According to r2SCAN meta-GGA, hexagonal CdSe (P6₃mc, no. 186) (hexagonal wurtzite, shear plane (0001), shear direction [1-100], cell otherwise free to deform) (remark: not checked against measurements) has a shear strain (engineering) at peak stress of 28 %.